Calculated properties

Compound	Symmetry	Case	Functional	Formation enthalpy [eV]
Sc2ZrAl6	P6/mmm	neutral Zr vacancy, 54-atom cell, from the pure elements	r2SCAN+D3(BJ)	2.80